r2SCAN and r2SCAN+rVV10 predicts that AlSiSe [R-3m, rhombohedral] has a high-frequency dielectric constant of 7.05, an ionic part of the relative permittivity of 1.54, a n of 2.66, a birefringence of 0.369, a reflectance R (hν < E_g) of 0.205 and an electronic polarizability volume of 11.2 Å³ per formula unit.
HSE06 predicts that MgZnSe2 [R3m, rhombohedral] has a high-frequency dielectric constant of 5.11, a n of 2.26, a birefringence of 0.033, a reflectance R (hν < E_g) of 0.149 and an electronic polarizability volume of 13.4 Å³ per formula unit.
r²SCAN predicts that SrAl2SiO3N2 [P212121, orthorhombic] has a high-frequency dielectric constant of 3.28, an ionic part of the relative permittivity of 7.33, a n of 1.81, a birefringence of 0.029, a reflectance R (hν < E_g) of 0.083 and an electronic polarizability volume of 11.6 Å³ per formula unit.
r²SCAN predicts that LiCl [P63mc] has a high-frequency dielectric constant of 2.39, an ionic part of the relative permittivity of 2.06, a n of 1.55, a birefringence of 0.008, a reflectance R (hν < E_g) of 0.046 and an electronic polarizability volume of 3.09 Å³ per formula unit. Experiment gives LiCl (Fm-3m) an electronic permittivity of 2.75 and a refractive index of 1.662 (at 589 nm, 298 K).
HSE06 predicts that Au2(Se2O5)(SeO3)2 [C2/c, monoclinic] has a high-frequency dielectric constant of 3.92, a n of 1.98, a birefringence of 0.307, a reflectance R (hν < E_g) of 0.108 and an electronic polarizability volume of 30.7 Å³ per formula unit.
HSE06 predicts that quartz-type AlAsO4 has a high-frequency dielectric constant of 2.49, a n of 1.58, a birefringence of 0.013, a reflectance R (hν < E_g) of 0.050 and an electronic polarizability volume of 6.53 Å³ per formula unit. In experiments on it, the refractive index is 1.596 (trigonal, at 589.6 nm).
HSE06 gives La2Cu(SeO3)4 [P21/c, monoclinic] a high-frequency dielectric constant of 3.27, a n of 1.81, a birefringence of 0.098, a reflectance R (hν < E_g) of 0.083 and an electronic polarizability volume of 30.8 Å³ per formula unit.
r2SCAN and PBEsol+U gives FeMo3S4 [P-1, triclinic] a high-frequency dielectric constant of 22.2, an ionic part of the relative permittivity of 11.3, a n of 4.71, a birefringence of 1.919, a reflectance R (hν < E_g) of 0.422 and an electronic polarizability volume of 28.4 Å³ per formula unit.
r2SCAN+U and HSE06 predicts that NiNb2O6 [P321, trigonal] has a high-frequency dielectric constant of 5.40, a n of 2.32, a birefringence of 0.155, a reflectance R (hν < E_g) of 0.159, an electronic polarizability volume of 14.1 Å³ per formula unit and a highest infrared-active longitudinal optical mode frequency of 870 cm-1.
r²SCAN predicts that Ag2CdGeS4 [Pna21, orthorhombic] has a high-frequency dielectric constant of 6.26, an ionic part of the relative permittivity of 2.94, a n of 2.50, a birefringence of 0.052, a reflectance R (hν < E_g) of 0.184 and an electronic polarizability volume of 28.0 Å³ per formula unit.
r²SCAN gives BiAl2S4 [P4/nnc] a high-frequency dielectric constant of 5.72, an ionic part of the relative permittivity of 7.39, a n of 2.39, a birefringence of 0.131, a reflectance R (hν < E_g) of 0.168 and an electronic polarizability volume of 25.3 Å³ per formula unit.
HSE06 gives RbHoS2 [R-3m, rhombohedral] a high-frequency dielectric constant of 4.36, a n of 2.09, a birefringence of 0.187, a reflectance R (hν < E_g) of 0.124 and an electronic polarizability volume of 13.4 Å³ per formula unit.
HSE06 gives AuRhS2 [R-3m] a high-frequency dielectric constant of 10.1, a n of 3.18, a birefringence of 0.055, a reflectance R (hν < E_g) of 0.272 and an electronic polarizability volume of 13.6 Å³ per formula unit.
HSE06 predicts that LiGdSe2 [R-3m, rhombohedral] has a high-frequency dielectric constant of 6.01, a n of 2.45, a birefringence of 0.203, a reflectance R (hν < E_g) of 0.177 and an electronic polarizability volume of 14.2 Å³ per formula unit.
HSE06 predicts that Ba3Y2MoO9 [C2/c, monoclinic] has a high-frequency dielectric constant of 4.25, a n of 2.06, a birefringence of 0.022, a reflectance R (hν < E_g) of 0.120 and an electronic polarizability volume of 28.7 Å³ per formula unit.
HSE06 gives Nd2As4O9 [P-1] a high-frequency dielectric constant of 3.59, a n of 1.89, a birefringence of 0.068, a reflectance R (hν < E_g) of 0.096 and an electronic polarizability volume of 26.4 Å³ per formula unit.
r2SCAN and r2SCAN+rVV10 gives KTbS2 [R-3m, rhombohedral] a high-frequency dielectric constant of 4.53, an ionic part of the relative permittivity of 6.66, a n of 2.13, a birefringence of 0.263, a reflectance R (hν < E_g) of 0.130 and an electronic polarizability volume of 13.2 Å³ per formula unit.
HSE06 predicts that Hg2SO4 [P2/c, monoclinic] has a high-frequency dielectric constant of 3.64, a n of 1.91, a birefringence of 0.340, a reflectance R (hν < E_g) of 0.097 and an electronic polarizability volume of 12.8 Å³ per formula unit. In the lab, it shows a refractive index of 1.81 (at 589 nm, middle principal value).
HSE06 gives InSe3 [P1, triclinic] a high-frequency dielectric constant of 7.68, a n of 2.77, a birefringence of 0.377, a reflectance R (hν < E_g) of 0.221 and an electronic polarizability volume of 18.9 Å³ per formula unit.
r2SCAN+U and HSE06 gives NiMnV4O12 [C2, monoclinic] a high-frequency dielectric constant of 4.11, an ionic part of the relative permittivity of 4.53, a n of 2.03, a birefringence of 0.051, a reflectance R (hν < E_g) of 0.115 and an electronic polarizability volume of 29.6 Å³ per formula unit.
r²SCAN gives AgIrS2 [P21/m] a high-frequency dielectric constant of 10.9, an ionic part of the relative permittivity of 0.22, a n of 3.31, a birefringence of 0.086, a reflectance R (hν < E_g) of 0.287 and an electronic polarizability volume of 14.4 Å³ per formula unit.
r2SCAN and r2SCAN+rVV10 gives MgAl2TeSe3 [P1, triclinic] a high-frequency dielectric constant of 5.34, an ionic part of the relative permittivity of 2.44, a n of 2.31, a birefringence of 0.041, a reflectance R (hν < E_g) of 0.157 and an electronic polarizability volume of 26.6 Å³ per formula unit.
HSE06 predicts that TiFeRuGe [F-43m, cubic] has a high-frequency dielectric constant of 19.9, a n of 4.46, a birefringence of 0.000, a reflectance R (hν < E_g) of 0.401 and an electronic polarizability volume of 10.6 Å³ per formula unit.
r2SCAN and r2SCAN+rVV10 predicts that Ag2IF·H2O [P21, monoclinic] has a high-frequency dielectric constant of 4.56, an ionic part of the relative permittivity of 4.12, a n of 2.13, a birefringence of 0.378, a reflectance R (hν < E_g) of 0.131 and an electronic polarizability volume of 14.2 Å³ per formula unit.
HSE06 predicts that double perovskite La2ZnTiO6 has a high-frequency dielectric constant of 4.72, a n of 2.17, a birefringence of 0.029, a reflectance R (hν < E_g) of 0.137 and an electronic polarizability volume of 16.3 Å³ per formula unit.
HSE06 predicts that orthorhombic CrVO4 [Cmcm] has a high-frequency dielectric constant of 4.61, a n of 2.15, a birefringence of 0.071, a reflectance R (hν < E_g) of 0.133 and an electronic polarizability volume of 9.01 Å³ per formula unit.
HSE06 gives Zn4Be3Si3O12S [P-43n, cubic] a high-frequency dielectric constant of 2.96, a n of 1.72, a birefringence of 0.000, a reflectance R (hν < E_g) of 0.070 and an electronic polarizability volume of 25.1 Å³ per formula unit.
r²SCAN gives beta-quartz SiO2 (remark: has imaginary modes) a high-frequency dielectric constant of 2.27, a n of 1.51, a birefringence of 0.006, a reflectance R (hν < E_g) of 0.041, an electronic polarizability volume of 2.91 Å³ per formula unit and a highest infrared-active longitudinal optical mode frequency of 1269 cm-1. Measurements on it find a refractive index of 1.54 (high (β) quartz, at 589 nm, average over directions, high-temperature form) and a size of the birefringence of 0.0076 (high quartz (α-quartz in the source's naming), high-temperature phase, stable above 575 C). Measurements on SiO2 (phase not stated) find an electronic permittivity of 2.3 (square of refractive index).
r²SCAN gives calcium ferrite-type CaAl2O4 [Pnma, orthorhombic] a high-frequency dielectric constant of 3.34, an ionic part of the relative permittivity of 7.86, a n of 1.83, a birefringence of 0.013, a reflectance R (hν < E_g) of 0.086 and an electronic polarizability volume of 6.88 Å³ per formula unit. As measured, CaAl2O4 (P21/c) has a refractive index of 1.643 (at 589 nm) and a size of the birefringence of 0.02 (single crystal, at 589 nm).
r²SCAN predicts that Zn3(BO3)2 [P-1, triclinic] has a high-frequency dielectric constant of 2.98, an ionic part of the relative permittivity of 4.01, a n of 1.73, a birefringence of 0.095, a reflectance R (hν < E_g) of 0.071 and an electronic polarizability volume of 11.8 Å³ per formula unit. In the lab, Zn3(BO3)2 (phase not stated) shows a refractive index of 1.72 (at 589 nm, greatest principal value).
PBEsol+U predicts that NbMoO4 [Cmmm, orthorhombic] (remark: has imaginary modes) has a high-frequency dielectric constant of 7.09, a n of 2.66, a birefringence of 0.511, a reflectance R (hν < E_g) of 0.206, an electronic polarizability volume of 11.4 Å³ per formula unit and a highest infrared-active longitudinal optical mode frequency of 791 cm-1.
HSE06 gives SrAgSbSe3 [P21/m, monoclinic] a high-frequency dielectric constant of 9.55, a n of 3.09, a birefringence of 0.518, a reflectance R (hν < E_g) of 0.261 and an electronic polarizability volume of 27.7 Å³ per formula unit.